Compound	Symmetry	Case	Method	Result	experiment
YWB4	Pbam	Sr substituting for Y, 1 in 8	r2SCAN	lattice constant a 6.044 Å; b 11.71 Å; c 3.624 Å; average of the 18 shortest interatomic distances from the doping site 2.867 Å; relative change in mean atomic volume 0.814 %	-
CaAuZn$_{2}$	P2$_{1}$/m, no. 11	-	PBEsol	lattice constant a 4.492 Å; b 6.812 Å; c 5.441 Å; mass density 8.049 g/cm3; mean nearest-neighbour distance 2.682 Å; average distance between Au and its 9 nearest neighbours 2.800 Å	-
HgRhF$_{6}$	R$\bar{3}$, no. 148	-	r2SCAN	lattice constant a 5.146 Å; c 14.64 Å	a = 5.133 Å (LiSbF6 type)
InGa$_{5}$Sb$_{6}$	P1, no. 1	lead at the indium position, 1 in 4	r2SCAN	lattice constant a 4.402 Å; b 7.630 Å; c 11.64 Å; average of the 4 shortest interatomic distances from the doping site 2.893 Å; relative change in mean atomic volume 1.194 %	-